First-principles data

## cassiterite (stannic oxide), calcium substituting for tin (CaSn), charge -1, spin 1/2, about Cs symmetry, nucleus: O with 3 Sn at 2.07 to 2.10 Å, 2.84 Å from the atom with the most spin, mean of 2 alike
HSE results
a_iso(¹⁷O): -2.56 MHz
anisotropic ¹⁷O hyperfine coupling constant b (A∥ = a + 2b): -4.18 MHz
¹⁷O quadrupolar coupling constant CQ: 6.36 MHz
η_EFG: 0.17
local spin population from Voronoi analysis: 0.021 electrons
s-orbital spin population in the atom's PAW sphere: 0.001 electrons

## Al(CH3)3* → Al(CH3)2* + CH3* on (CH3)3CN/Mo(321) ((CH3)3CN precoverage = 3.0 nm⁻²), surface cell area 1.67 nm²
rev-vdW-DF2 results
remark: this method missed its lab check on clean surfaces' barriers; the layer has a lower arrangement that the search missed; the layer rearranges into a higher form than its reference, and a lower one may exist; the search may have missed a lower arrangement of the layer; the clean surface's cell may differ in width; the clean surface's value is doubtful
difference in gas-referenced transition-state energy between the covered and clean surfaces (covered − clean): 1.51 eV

## oxygen vacancy near the Al2O3/Si(001) interface, bottom Si(001)/a-Al2O3 interface #2, 2.3 Å into the a-Al2O3, site bonded to 3 Al
HISS results
remark: one site in one model; shallow levels aren't counted; includes a wider rearrangement of the stack; a lower structure may be missing
charge state of lowest formation energy with EF at the silicon valence band edge: 2 e
stable charge state at the Si CBM: 1 e

## monoclinic IGZO [P2/m, no. 10], defect pair of magnesium substituting for zinc and a vacant zinc site (MgZn–VZn), cation-ordered cell, M = 1 μB at charge -1, M = 0 μB at charge -2
r²SCAN results
remark: one charge is never the lowest (negative U)
total mass-weighted distortion ΔQ (-1/-2): 1.10 amu^½ Å
largest atomic displacement between the -1 and -2 charge states: 0.06 Å

## reaction SiH3CH3* → CH3* + SiH3* on Si-terminated PtSi(011) (axes b < a < c) precovered with 17.7 Pt per nm², surface cell area 1.58 nm²
harmonic transition-state theory on rev-vdW-DF2 results
remark: this method missed its lab check on clean surfaces' barriers; a bond is so stretched that an adsorbate may be little more than its pieces; only an estimate, as no saddle converged
log10 kb (s⁻¹ per site, unit coverages) at 300 °C: -4.6

## Si4O5N2/Si(001), O atom (bonded to 2 Si at 1.62 to 1.67 Å with an angle of 129°; 1.9 Å from the defect's centre; 5.2 Å into the amorphous Si4O5N2 from the other interface) at a Si dangling bond (backed by two N and one O) with added F (charge 0; 4.1 Å into the amorphous Si4O5N2 from the interface) in a stack
PBEsol ΔSCF on HSE06 geometries results
remark: atoms' shifts narrowly missed their lab check; one small model of the interface
O 1s chemical shift relative to the same atom in the absence of the defect: 0.30 eV
initial-state O 1s binding energy shift relative to the same atom in the defect-free structure: 0.17 eV
final-state term of ΔEB(O 1s) relative to the same atom in the defect-free model: 0.13 eV

## IrSi [Pnma], free-standing 1.07 nm diameter [001] nanowire, 40 atoms per repeat, as Ir20Si20
PBEsol on rescaled r²SCAN geometries results
remark: not checked against measurements
formation energy per atom relative to the parent bulk crystal at 0 K: 0.795 eV per atom
effective surface energy γ_eff at 0 K (excess energy per nominal area): 2.43 J m⁻²

## ordered Hf0.5Zr0.5O2 [Pc, no. 7], defect pair of gallium substituting for hafnium and yttrium substituting for zirconium (GaHf–YZr), polar orthorhombic phase, Hf and Zr in alternate (001) planes, charge -1, spin 1/2, about C1 symmetry, nucleus: Hf with 7 O at 2.03 to 2.28 Å, 4.58 Å from the atom with the most spin
r²SCAN on HSE06 geometries results
remark: this charge is never the stable one
local spin population from Voronoi analysis: 0.001 electrons

## oxidation of the Si-Si bond in the SiH3-SiH3 cluster (a model for silicon) by H2O2 in aqueous medium, explicit solvation by 2 extra waters, 1 molar etchant, oxidation in more than one elementary step
ωB97M-V/SMD//B3LYP-D4 results
remark: this method missed its lab check
Gibbs energy of activation at 25 °C taken as the largest increase from the reactants or any preceding minimum: 118.0 kJ mol⁻¹
lg(k/s⁻¹) per bond from Eyring theory at 25 °C and c(etchant) = 1 mol/L: -7.9
base-10 logarithm of the second-order rate constant per bond in L/(mol·s) from the Eyring equation at 25 °C and infinite dilution: -7.9

## bare TiN(100), C atom (in CO; bonded to O, and to Ti of the surface) of the adsorbed product of the step CoCp(CO)2 → Co(C5H5)(CO)* + CO*, coverage 0.86 per nm²
RPBE ΔSCF on r²SCAN+rVV10 geometries results
remark: its lab check passed, but had no case like this; the product may have lower forms
EB(C 1s) (EF = 0, calibrated to one experimental line): 285.71 eV

## amorphous oxide of In and Zn in the atomic ratio 1:2, In atom (neighbours O at 2.07, 2.15, 2.17, 2.17 and 2.24 Å; nearest metal Zn at 2.85 Å; 4.38 Å from the defect) at an O vacancy with one H 2.0 Å away (charge 0; as H on metal; the missing O was bonded to 2 In and 2 Zn; the metals nearest to the vacant site are Zn at 1.9 Å, In at 2.0 Å, In at 2.2 Å, Zn at 3.0 Å and Zn at 3.3 Å)
r²SCAN results
remark: not checked against measurements; a learned potential made the glass; it may ionize in a larger cell; this method's Ga and In couplings were 30 to 70% too small in two measured radicals; the isotropic part lacks core polarization; this form is never the stable one in HSE06
¹¹⁵In isotropic hyperfine coupling constant: 35.6 MHz
smallest-magnitude principal value of the ¹¹⁵In hyperfine tensor: 34.6 MHz
¹¹⁵In HFCC (intermediate-magnitude principal component): 34.9 MHz
A_max(¹¹⁵In) (hyperfine principal value of largest magnitude): 37.1 MHz

## reaction Pt(CH3)(cod)* → Pt(cod)* + CH3* on Pt(111), cod: 1,5-cyclooctadiene
rev-vdW-DF2 results
platinum-carbon distance in the activated complex (bond being broken): 2.28 Å
imaginary frequency of the transition state (magnitude, rigid slab): 168 cm⁻¹
q_ads(TS), net Bader charge: 0.47 e
ZPVE correction to the forward barrier height: -0.06 eV

## clean GaSb (110) facet, reaction AsH2C(CH3)3(g) → AsHC(CH3)3* + H* (dissociative adsorption; AsHC(CH3)3 goes to the Ga atom and H to the Sb atom) at two bonded surface atoms (bare Ga and bare Sb), 1.58 nm² surface cell
transition-state theory on ωB97M-V//r²SCAN+rVV10 results
remark: r2SCAN+rVV10 missed its lab check on barriers
log₁₀ of the first-order rate constant for reaction from the adsorbed state, in s⁻¹, at 400 °C: 1.5
log₁₀ of the first-order rate constant for reaction from the adsorbed state, in s⁻¹, at 550 °C: 3.6
log₁₀ of the first-order rate constant for reaction from the adsorbed state, in s⁻¹, at 700 °C: 5.0

## the reaction H2O2* → 2 OH* on Rh(111) precovered with 3.0 PF3 per nm², 1.01 nm² cell
harmonic transition-state theory on r²SCAN+rVV10//rev-vdW-DF2 results
remark: the same calculation in rev-vdW-DF2 missed its lab check on clean surfaces' barriers; the slab's lower magnetic state isn't used
log10 of the forward rate constant in s⁻¹ at 200 °C: 11.4
log10 of the forward rate constant in s⁻¹ at 300 °C: 11.5
log10 of the forward rate constant in s⁻¹ at 400 °C: 11.6
log10 kb (s⁻¹ per site, unit coverages) at 300 °C: -15.3

## amorphous oxide of Ga and Zn in the atomic ratio 5:1, O atom (neighbours Ga at 1.82 Å (which has 4 O), Zn at 1.95 Å (4 O), Ga at 2.01 Å (4 O); 2.88 Å from the defect) at an O vacancy (charge 0; the missing O was bonded to 3 Ga; nearest metals Ga at 1.5 Å, Ga at 1.5 Å, Ga at 2.0 Å, Ga at 3.2 Å and Zn at 3.3 Å)
r²SCAN results
remark: not checked against measurements; a learned potential made the glass; with the core hole its sign may differ
initial-state O 1s core-level binding energy shift relative to the O average in the defect-free film: -0.52 eV
initial-state contribution to the O 1s binding energy shift, referenced to the same atom with no defect present: -0.96 eV

## a-InGaZnO (In:Ga:Zn = 1:1:4), Zn atom (bonded to 4 O; 3.84 Å from the defect) at interstitial H (charge -1; as H on metal; nearest metals Zn at 1.6 Å, Zn at 1.8 Å, Zn at 2.7 Å, Zn at 3.0 Å and Ga at 3.1 Å)
r²SCAN results
remark: not checked against measurements; a learned potential made the glass; usually not the lowest form at this charge; without the cell's charged background, about 0.2 eV higher per unit of positive charge; with the core hole its sign may differ
initial-state Zn 1s core-level binding energy shift relative to the Zn average in the defect-free film: -0.18 eV
initial-state contribution to the Zn 1s binding energy shift, referenced to the same atom with no defect present: -0.04 eV

## cubic magnesia [Fm-3m, no. 225], rhodium substituting for magnesium (RhMg), charge +2, spin 1/2, about D4h symmetry, nucleus: Mg with 6 O at 2.05 to 2.15 Å, 3.03 Å from the atom with the most spin, mean of 4 alike
DD-PBE0 on HSE06 geometries results
²⁵Mg quadrupolar coupling constant CQ: -2.75 MHz
local spin population from Voronoi analysis: 0.002 electrons

## bare a-Al2O3 surface, surface Al atom (bonded to 4 O, and to Cl of the adsorbate; 1.0 Å below the adsorbate-free surface's top heavy atom) beside intact adsorbed ZrCl4, at a coverage of 0.90/nm²
PBEsol ΔSCF on r²SCAN+rVV10 geometries results
remark: its lab check passed, but had no case like this; one small patch, and a learned potential made the glass; its calibration, in a metal, may not carry over; at best metastable, as a reacted form is lower
binding energy Eb of the aluminum 2p3/2 level with respect to the vacuum level of the surface without adsorbates (calibrated to one measured line): 80.25 eV

## clean diamond C(100)(2×1), symmetric-dimer reconstruction, Si atom (in C2H6ClSi; bonded to 2 C and Cl, and to C of the surface) of reacted SiMe3Cl (split into C2H6ClSi (on C) and CH3 (on C)), at a coverage of 0.99/nm²
PBEsol ΔSCF on r²SCAN+rVV10 geometries results
remark: its lab check passed, but had no case like this; other products may be lower
binding energy Eb of the silicon 2p3/2 level with respect to the vacuum level of the surface without adsorbates (calibrated to one measured line): 106.64 eV

## hexagonal gallium(II) sulfide [P6_3/mmc, no. 194], β-GaS prototype, stretched along [0001] with all other strains free to relax
optB88-vdW results
true stress σ at a tensile strain of 1%: 0.34 GPa
true stress σ at a tensile strain of 2.5%: 0.73 GPa
true stress σ at a tensile strain of 5%: 1.15 GPa
true stress σ at a tensile strain of 7.5%: 1.34 GPa
true stress σ at a tensile strain of 8.1%: 1.35 GPa
true stress σ at a tensile strain of 8.8%: 1.37 GPa

## hydroxylated (101) face of α-cristobalite SiO2 with 4.9 OH nm⁻² present as single silanols, band of the Si-O stretch of OH bonded to Si and Ta (mixed with the Si-O stretch of OH bonded to Si; one mode per cell) at the reacting site before the step Ta-O-H* + HfCl4 → Ta-O-HfCl3* + HCl (earlier: TaCl5 binds at O-H and loses Cl as HCl, then H2O replaces the grafted group's Cl with OH, releasing HCl (four times)), cell area 1.6 nm²
GGA-PBEsol results
average bond length for the stretching mode: 1.645 Å

## interstitial B at the coincidence interface of C54 TiSi2(001) with Si-terminated 3C-SiC(111), one solute atom per 0.59 nm², matched at 3:7 surface cells, rotated by 10.7°, SiC strained by 1.6% and 1%, with a the shortest axis and c the longest
RPBE results
remark: the same calculation in r2SCAN missed its lab check; an idealized interface, with no sites tried inside the SiC; may depend strongly on the coverage; a lower, rearranged form isn't counted
free-surface minus interface segregation energy per solute atom (Rice-Wang, negative = embrittling), with the solute on the TiSi2 fracture surface: -0.57 eV

## BAs (space group F-43m) doped with Zn to 2.3×10²¹ cm⁻³ (6.25% substitution of B), periodic charge-neutral doping, pristine r2SCAN lattice constants, SOC not included
r²SCAN results
remark: the same calculation in HSE06 missed its lab check
hole optical mass from rigid-band filling of the pure host to the same carrier concentration: 0.379 m0
bare plasma frequency ωp of the pristine host under rigid-band p-type doping to the same carrier density: 2.88 eV

## hydroxylated monoclinic ZrO2(-111), with 4.5 bridging OH per nm², recoil ejection of Zr from the surface, kick along the outward normal to the Zr atom, which has 6 Zr-O bonds to the surface and lies 2.05 Å below the highest atom, 1.33 nm² cell at 0 K, one trajectory after a recoil of 23.0 eV, the departing fragment being the kicked atoms with any ligands that hung on them, less any that have broken away
r²SCAN molecular dynamics results
remark: may be off, as the trajectory didn't conserve energy well
height of the departing fragment above its starting position at 7.85 fs: 0.54 Å
height of the departing fragment above its starting position at 16.21 fs: 1.07 Å
height of the departing fragment above its starting position at 23.68 fs: 1.51 Å
height of the departing fragment above its starting position at 34.18 fs: 2.03 Å
height of the departing fragment above its starting position at 47.68 fs: 2.54 Å
height of the departing fragment above its starting position at 64.18 fs: 3.02 Å